According to r²SCAN+U, Ca2FeNbO6 (P21/c) has a calcium phonon band centre of 208 1/cm, an iron phonon band centre of 244 1/cm, a niobium phonon band centre of 252 1/cm and an oxygen phonon band centre of 409 1/cm. According to DFT (r2SCAN), YBiO3 (C2/c) has an yttrium phonon band centre of 189 1/cm, a bismuth phonon band centre of 106 1/cm and an oxygen phonon band centre of 375 1/cm. At the DFT (r2SCAN) level, Pa6NpN12 (R-3) shows a protactinium phonon band centre of 142 1/cm, a neptunium phonon band centre of 165 1/cm and a nitrogen phonon band centre of 432 1/cm. According to r²SCAN+U, SrFe3(P2O7)2 (P21/c) has a strontium phonon band centre of 119 1/cm, an iron phonon band centre of 200 1/cm, a phosphorus phonon band centre of 642 1/cm and an oxygen phonon band centre of 519 1/cm. At the r²SCAN+U level, Mn2Pd3O8 (C2/m) shows a manganese phonon band centre of 187 1/cm, a palladium phonon band centre of 266 1/cm and an oxygen phonon band centre of 455 1/cm. At the r²SCAN+U level, Ca2NiTeO6 (P21/c) shows a calcium phonon band centre of 220 1/cm, a nickel phonon band centre of 209 1/cm, a tellurium phonon band centre of 265 1/cm and an oxygen phonon band centre of 436 1/cm. According to DFT (r2SCAN), SnGeO4 (I41md) has a tin phonon band centre of 223 1/cm, a germanium phonon band centre of 262 1/cm and an oxygen phonon band centre of 496 1/cm. At the DFT (r2SCAN) level, tetragonal LiSrN (P4₂/mmc, no. 131) shows a lithium phonon band centre of 402 1/cm, a strontium phonon band centre of 133 1/cm and a nitrogen phonon band centre of 336 1/cm.